Calculated properties

Within ωB97M-V//r²SCAN+rVV10, the reaction O-H* + SiMe3(NEt2) → O-SiMe3* + HNEt2 (SiMe3(NEt2) = (diethylamino)trimethylsilane) on model SiOCH: methylated a-SiO2, 2.8 Si-CH3 nm⁻², 1.4 OH nm⁻² (1.45 nm² surface unit cell) (remark: not checked against measurements; one patch of a glass that a learned potential made; the slab may have a lower form) is found to have a reaction energy (from the separated reactants to the adsorbed products) of -1.56 eV, a reaction energy (from the separated reactants to the separated products) of -1.04 eV and a desorption energy of the gaseous product of 0.52 eV.

the surface reaction CH2NH_ads → CH2N_ads + H_ads on RhAl(110), Al/Rh termination was studied in optB88-vdW//rev-vdW-DF2 (remark: not checked against measurements), where its reaction energy (each species adsorbed separately) equals -0.32 eV.

The reaction SiH2Cl* → SiHCl* + H* (decomposition of an adsorbed fragment; the group's H moves to a surface Si atom that is two bonds from its site, and its Si atom bonds to a surface Ge atom that is two bonds from its site) at the two atoms of one dimer (Si-SiH2Cl and Si-Cl) on otherwise uncovered Si0.5Ge0.5(001)-2×1, commensurate with the silicon lattice at −2.0% strain (surface cell area 2.36 nm²) was studied in HSE06-D3(BJ)//r²SCAN+rVV10 (remark: not checked against measurements; a state with two lone dangling bonds may have a lower, spin-polarized form; one random arrangement of the alloy), where its reaction energy equals -0.23 eV.

The reaction O-H* + SiH3(NiPr2) → O-SiH3* + HNiPr2 (first ligand exchange) on Ge(100)-2×1 covered by OH and H (one each per dimer), same-side OH arrangement along the dimer row (surface cell area 1.28 nm²) was studied in RPBE//r²SCAN+rVV10 (remark: not checked against measurements; the by-product is still bonded), where its reaction energy (from the separated reactants to the adsorbed products, before desorption) equals 0.61 eV.

CNCO* dissociation into CN* and CO* on Co(0001) was studied in rev-vdW-DF2 (remark: not checked against measurements), where its reaction energy (each species adsorbed separately) equals -1.10 eV.

Within r²SCAN+rVV10//rev-vdW-DF2, the reaction SiH3N(C(CH3)(NCH3))(CH3)* → Me-amd* + SiH3* on Ni-terminated δ-Ni2Si(100) (axes b < a < c) (Me-amd: N,N'-dimethylacetamidinate) (remark: not checked against measurements) is found to have a reaction energy (each species adsorbed separately) of -0.54 eV.

the reaction C2* → 2 C* on Si-terminated C49-TiSi2(021) (axes a < c < b) was studied in RPBE//rev-vdW-DF2 (remark: not checked against measurements), where its reaction energy (each species adsorbed separately) equals -0.67 eV.

Within RPBE//rev-vdW-DF2, CHOH(ads) → COH(ads) + H(ads) on Si-terminated tetragonal WSi2(112) (remark: not checked against measurements; the surface itself rearranges) is found to have a reaction energy (each species adsorbed separately) of 0.02 eV.

ZnCl* + H* → Zn* + HCl* on the Mo(110) surface was studied in RPBE//rev-vdW-DF2 (remark: this method puts whole depositions too far uphill), where its reaction energy (each species adsorbed separately) equals 1.75 eV.

Within rev-vdW-DF2//r²SCAN+rVV10, the reaction SiHCl(g) → SiHCl* (addition to dangling bonds; the Si atom bridges the two sites) at two neighbouring atoms of a step's edge (bare C and bare C) on otherwise H-covered 4H-SiC(0001) with bilayer steps (2.62 nm² cell) (remark: not checked against measurements) is found to have a reaction energy (from the separated reactants to the product) of -3.50 eV.

Within rev-vdW-DF2, the reaction CH3CH* → CH3C* + H* on N/Ti-terminated TiN(100) (remark: not checked against measurements) is found to have a reaction energy (each species adsorbed separately) of 0.81 eV.

The reaction O-H* + Hf(NEtMe)4 → O-Hf(NEtMe)3* + HNEtMe (Hf(NEtMe)4 = tetrakis(ethylmethylamido)hafnium) on a-Al2O3 with a surface OH coverage of 7.2 per nm² (2.22 nm² surface unit cell) was studied in HSE06-D3(BJ)//r²SCAN+rVV10 (remark: not checked against measurements; one patch of a glass that a learned potential made; the slab has a lower form), where its reaction energy (from the separated reactants to the adsorbed products) equals -2.04 eV, its reaction energy (from the separated reactants to the separated products) equals -1.99 eV and its desorption energy of the gaseous product equals 0.05 eV.

Within RPBE//rev-vdW-DF2, C2H5* dissociation to C2H4* and H* on NiSi(010) with mixed Ni/Si termination (indexed with b < a < c) (remark: not checked against measurements) is found to have a reaction energy (each species adsorbed separately) of -0.22 eV.

Within optB88-vdW//rev-vdW-DF2, the conversion of adsorbed H2O and adsorbed iodine into adsorbed HI and adsorbed OH on Co/Si-terminated CoSi(100) (remark: not checked against measurements) is found to have a reaction energy (each species adsorbed separately) of 0.62 eV.

SiF4* → SiF3* + F* on W(110) was studied in RPBE//rev-vdW-DF2 (remark: not checked against measurements), where its reaction energy (each species adsorbed separately) equals -0.38 eV.

Within r²SCAN+rVV10//rev-vdW-DF2, the reaction SiH4* + Cl* → SiH3* + HCl* on Si-terminated PtSi(011) (axes b < a < c) (remark: not checked against measurements) is found to have a reaction energy (each species adsorbed separately) of 0.66 eV.

Within HSE06-D3(BJ)//r²SCAN+rVV10 with a CCSD(T) cluster correction, the etch step (*Si)GeHCl2 → *SiH + GeCl2(g) (GeCl2 leaving) on Si(111), with one H on each top Si atom (1.15 nm² cell) (remark: not checked against measurements) is found to have a reaction energy (to the adsorbed products, before desorption) of 0.62 eV.

*RuO3 → *RuO2 + *O on Ru(0001) predosed with nitrogen to 5.9 atoms nm⁻² (1.02 nm² surface supercell) was studied in rev-vdW-DF2 (remark: this method puts whole depositions too far uphill), where its reaction energy (each species adsorbed separately) equals -0.38 eV.

SiF4(ads) → SiF3(ads) + F(ads) on Si-terminated tetragonal MoSi2(112) was studied in rev-vdW-DF2 (remark: not checked against measurements), where its reaction energy (each species adsorbed separately) equals -0.97 eV.

Within rev-vdW-DF2, the surface reaction H2O_ads → OH_ads + H_ads on CoSi2(110), Co/Si termination (remark: not checked against measurements) is found to have a reaction energy (each species adsorbed separately) of -0.77 eV.

CH3C(C)CH2* → CH3C(C)CH* + H* on Ni(111) was studied in optB88-vdW//rev-vdW-DF2 (remark: not checked against measurements), where its reaction energy (each species adsorbed separately) equals -0.05 eV.

CN* -> C* + N* on Al-terminated RuAl(100) was studied in rev-vdW-DF2 (remark: not checked against measurements), where its reaction energy (each species adsorbed separately) equals 0.72 eV.

Within rev-vdW-DF2, the splitting of adsorbed (CH3)2NNH2 into adsorbed CH3N(CH3)NH and one hydrogen adatom on the nitrogen-terminated (10-11) plane of epsilon-phase TaN (remark: not checked against measurements) is found to have a reaction energy (each species adsorbed separately) of -1.43 eV.

Within optB88-vdW//r²SCAN+rVV10, the reaction Mo(CO)6 → Mo(CO)5* + CO on OH-covered Cu2O(100) (5.6 bridging OH per nm²), a model for native Cu oxide (1.43 nm² surface unit cell) (remark: not checked against measurements) is found to have a reaction energy (from the separated reactants to the adsorbed products) of 0.01 eV, a reaction energy (from the separated reactants to the separated products) of 0.20 eV and a desorption energy of the gaseous product of 0.19 eV.